Simulation summary

formula  symmetry  method  volume [Å³/atom]
yttrium aluminum silicide YAlSi2  P-3m1  r²SCAN  19.7